the reaction CH3CH* → CH3* + CH* on Al/Cu-terminated η2-CuAl(001) (axes b < c < a) | harmonic transition-state theory on RPBE//rev-vdW-DF2 | log10 k$_{f}$(200 °C) in s⁻¹ -9.3 | log10 k$_{f}$(300 °C) in s⁻¹ -5.4 | log10 k$_{f}$(400 °C) in s⁻¹ -2.6 | log10 of the reverse rate constant in s⁻¹ at 300 °C, per site at unit coverages -6.8
Ru(dmbd)(CO)$_{3}$(ads) → Ru(CH$_{3}$C(CH$_{2}$)C(CH$_{2}$)CH$_{2}$)(CO)$_{3}$(ads) + H(ads) on Ru(10$\bar{1}$5) bearing 5.9 NH per square nanometre, 1.69 nm² cell, dmbd: 2,3-dimethylbutadiene | harmonic transition-state theory on rev-vdW-DF2 (remark: this method missed its lab check on clean surfaces' barriers; the layer rearranges into a higher form than its reference, and a lower one may exist; an adsorbed state may be short-lived; the barrier may be far too high, as the path may not begin at the reactant's lowest pose; the search may have missed a lower arrangement of the layer; may be too fast, as any rise to the separated fragments isn't counted; further bonds break past the saddle) | log10 k$_{f}$(200 °C) in s⁻¹ 10.2 | log10 k$_{f}$(300 °C) in s⁻¹ 10.6 | log10 k$_{f}$(400 °C) in s⁻¹ 10.9
F–P bond scission of PF* to F* + P* over the Si termination of Mo$_{5}$Si$_{3}$(110) | harmonic transition-state theory on RPBE//rev-vdW-DF2 | log10 k$_{f}$(200 °C) in s⁻¹ 9.6 | log10 k$_{f}$(300 °C) in s⁻¹ 10.1 | log10 k$_{f}$(400 °C) in s⁻¹ 10.4 | log10 of the reverse rate constant in s⁻¹ at 300 °C, per site at unit coverages 1.1
CH$_{3}$CHNCH$_{3}$* → CH$_{3}$CNCH$_{3}$* + H* on the Ni/Si-terminated NiSi(010) surface (lattice parameters b < a < c) | harmonic transition-state theory on r2SCAN+rVV10//rev-vdW-DF2 (remark: the same calculation in rev-vdW-DF2 missed its lab check on barriers) | log10 k$_{f}$(200 °C) in s⁻¹ 6.6 | log10 k$_{f}$(300 °C) in s⁻¹ 7.9 | log10 k$_{f}$(400 °C) in s⁻¹ 8.8 | log10 of the reverse rate constant in s⁻¹ at 300 °C, per site at unit coverages 5.9 | log10 of the reactive sticking coefficient at 300 °C 0.0